RPBE on r2SCAN geometries predicts that Ru replacing Nb at the peak of the γ-surface path for a 1/2[1-11] displacement on (110) in Nb (Im-3m, No. 229) (remark: not checked against measurements) has a segregation energy at the site closest to the fault plane (negative = bound) of 0.263 eV and a ΔE$_{seg}$ (most favorable site near the fault, negative = segregation favored) of 0.017 eV.
PBEsol on r2SCAN geometries predicts that interstitial F atom at a coherent twin interface on the (111) plane of Pt (Fm-3m, No. 225) (remark: not checked against measurements) has a ΔE$_{seg}$, most favourable site in the fault, negative values favouring segregation of -0.515 eV.
rev-vdW-DF2 predicts that Pd substituting for one Si atom at a depth of 2.1 Å in Sc-terminated ScSi(010) (axes c < a < b) (remark: this method missed its lab check on pure metals; reference state: run without spin, though it may be magnetic) has a segregation energy relative to the equivalent site 5.4 Å below the surface (negative if this site is favored) of -0.17 eV.
BEEF-vdW on rescaled rev-vdW-DF2 geometries predicts that the CoSi(100) slab with one Rh atom substituted at the Co site 0.1 Å below its Co/Si-terminated surface (remark: the same calculation in rev-vdW-DF2 missed its lab check on pure metals) has a segregation energy relative to the equivalent site 4.3 Å below the surface (negative if this site is favored) of -0.77 eV.
r2SCAN predicts that indium replacing carbon at the intrinsic stacking fault on the (111) plane in C (Fd-3m, No. 227) (charge 0, with its carrier, as in a heavily doped crystal) (remark: not checked against measurements) has a segregation energy at the site closest to the fault plane (negative = bound) of -0.974 eV.